Calculated properties

r2SCAN run on YbPd2Si, slab model of the (010) surface, ca. 10 Å thick, outermost palladium exchanged for platinum finished: work function φ = 4.33 eV